Computed values

gaseous Ru(allyl)I(CO)3⁺, doublet, cation of: (allyl)tricarbonyliodoruthenium by ωB97X-D3(BJ) -> largest C-Ru-I angle 105 degrees, smallest C-Ru-allyl angle 92 degrees, largest C-Ru-allyl angle 123 degrees, I-Ru-allyl angle 132 degrees
gaseous RuI(CO)4, name: tetracarbonyliodoruthenium by ωB97X-D3(BJ) -> largest C-Ru-I angle 160 degrees